* bare Al(111), C atom (in C8H13Pt; bonded to 3 C and Pt) of the adsorbed product of the step Pt(MeCp)Me3 → Pt(MeCp)Me2* + Me*, coverage 0.91 per nm²: r2SCAN ΔSCF on r2SCAN+rVV10 geometries (remark: its lab check passed, but had no case like this; the product may have lower forms; a charge-transfer final state, so the main line may lie higher) C 1s BE (vs. E_F, one-point calibration to experiment) 284.99 eV
* low-cristobalite SiO2 (101) facet carrying trimethylsilyloxy groups at 2.4/nm² and OH at 2.4/nm², C atom (bonded to 3 H and Al; one of 2 alike) of intact adsorbed AlHMe2, at a coverage of 0.61/nm²: PBEsol ΔSCF on r2SCAN+rVV10 geometries (remark: its lab check passed, but had no case like this; one of several forms of this termination) C 1s core ionization energy (relative to the vacuum level of the surface with no adsorbate, calibrated using one experimental peak) 287.89 eV
* bare, unpassivated amorphous HfO2, C atom (in C2H5S; bonded to 3 H and C) of reacted EtSH (split into C2H5S (on Hf) and H (on O)), at a coverage of 0.84/nm²: HSE06 ΔSCF on r2SCAN+rVV10 geometries (remark: its lab check passed, but had no case like this; one small patch, and a learned potential made the glass; other products may be lower) C 1s core ionization energy (relative to the vacuum level of the surface with no adsorbate, calibrated using one experimental peak) 289.74 eV
* α-Al2O3(0001) after hydroxylation, with 5.1 OH/nm² in terminal and 5.1 OH/nm² in bridging positions, C atom (bonded to 3 H and C; 1.8 Å above the adsorbate-free surface's top heavy atom) of intact adsorbed acetylacetone (enol), at a coverage of 0.73/nm²: PBEsol ΔSCF on r2SCAN+rVV10 geometries (remark: a bond of the surface opens) C 1s core ionization energy (relative to the vacuum level of the surface with no adsorbate, calibrated using one experimental peak) 291.21 eV
* Si(100)-(2×1), with one H on each dimer atom, C atom (in C9H17N2Zr; bonded to H, 2 C and Zr; one of 5 alike) of the adsorbed product of the step Si-H* + ZrCp(NMe2)3 → Si-Zr(C5H5)(NMe2)2* + HNMe2, coverage 0.85 per nm²: r2SCAN ΔSCF on r2SCAN+rVV10 geometries (remark: its lab check passed, but had no case like this; the product may have lower forms) C 1s core ionization energy (relative to the vacuum level of the surface with no adsorbate, calibrated using one experimental peak) 289.70 eV
* Ge(100)-(2×1), with one H on each dimer atom, C atom (in C4H13N2Si; bonded to 3 H and N; one of 4 alike) of the adsorbed product of the step Ge-H* + SiH(NMe2)3 → Ge-SiH(NMe2)2* + HNMe2, coverage 0.78 per nm²: r2SCAN ΔSCF on r2SCAN+rVV10 geometries (remark: its lab check passed, but had no case like this; the product may have lower forms) C 1s core ionization energy (relative to the vacuum level of the surface with no adsorbate, calibrated using one experimental peak) 290.01 eV
* bare wurtzite ZnO(10-10) surface, C atom (in C9H21O3Ti; bonded to H, O and 2 C; C-O 1.44 Å, C-C 1.51 to 1.52 Å; one of 2 alike) of the adsorbed product of the step Ti(OiPr)4 → Ti(OiPr)3* + OiPr*, at a coverage of 0.75/nm²: r2SCAN ΔSCF on r2SCAN+rVV10 geometries (remark: its lab check passed, but had no case like this; the product may have lower forms) C 1s core ionization energy (relative to the vacuum level of the surface with no adsorbate, calibrated using one experimental peak) 291.42 eV
* bare β-Si3N4(0001), C atom (bonded to H, 2 C and Ru; one of 6 alike) of intact adsorbed Ru(EtCp)2, coverage 0.67 per nm²: r2SCAN ΔSCF on r2SCAN+rVV10 geometries (remark: its lab check passed, but had no case like this; the surface is metastable, as it has a lower form; partly dissociated, with a bond stretched by over 18%) C 1s core ionization energy (relative to the vacuum level of the surface with no adsorbate, calibrated using one experimental peak) 290.19 eV
* Ru(0001) fully covered with fcc-site H, C atom (bonded to 2 H and C, and to 2 Ru of the surface) of intact adsorbed C2H2, at a coverage of 0.99/nm²: PBEsol ΔSCF on r2SCAN+rVV10 geometries (remark: at best metastable, as a reacted form is lower; a bond of the surface opens) C 1s BE (vs. E_F, one-point calibration to experiment) 284.06 eV
* hydroxylated anatase TiO2(001) at a terminal OH coverage of 4.7 nm⁻², C atom (bonded to 3 H and C; C-C 1.48 Å) of intact adsorbed acetylacetone (enol), at a coverage of 0.78/nm²: PBEsol ΔSCF on r2SCAN+rVV10 geometries (remark: the real surface's full reconstruction is left out) C 1s core ionization energy (relative to the vacuum level of the surface with no adsorbate, calibrated using one experimental peak) 291.09 eV
* hydroxylated monoclinic ZrO2(-111), with 4.5 bridging OH per nm², C atom (bonded to 3 H and S) of intact adsorbed MeSO3H, coverage 0.75 per nm²: HSE06 ΔSCF on r2SCAN+rVV10 geometries (remark: its lab check passed, but had no case like this; at best metastable, as a reacted form is lower; a bond of the surface opens) C 1s core ionization energy (relative to the vacuum level of the surface with no adsorbate, calibrated using one experimental peak) 290.55 eV